MACE-MPA-0 (machine-learned potential) run on GdY3Cu2O8 in Amm2 (remark: doubtful: the cell and its end members may not have kept one structure) finished: mixing energy relative to Gd₂CuO₄ and Y₂CuO₄ in the I4/mmm structure = -0.684 meV/atom
MACE-MPA-0 (machine-learned potential) run on Gd3YCu2O8 in Amm2 (remark: doubtful: the cell and its end members may not have kept one structure) finished: mixing energy relative to Gd₂CuO₄ and Y₂CuO₄ in the I4/mmm structure = -0.660 meV/atom